Calculations on GaAlO3 (Pna21) with r2SCAN yield a calculated non-polar reference's band gap of 1.77 eV.

With r2SCAN+rVV10, we obtain for YKGeS4 (P2_1) a calculated non-polar reference's band gap of 2.46 eV.

With r2SCAN+rVV10, we obtain for wurtzite magnesium selenide a calculated non-polar reference's band gap of 2.66 eV.

Calculations on lead tetraborate (Pmn2_1) with r2SCAN yield a calculated non-polar reference's band gap of 3.88 eV.

Calculations on PdBaO3 (P6_3cm) with r2SCAN yield a calculated non-polar reference's band gap of 1.90 eV.

Calculations on SnBaS2 (Pm) with r2SCAN+rVV10 yield a calculated non-polar reference's band gap of 0.46 eV.

Calculations on bismuth magnesium titanate (R3) with r2SCAN yield a calculated non-polar reference's band gap of 2.91 eV.

With r2SCAN, we obtain for Sn4Sr4O11 (Pm) a calculated non-polar reference's band gap of 0.32 eV.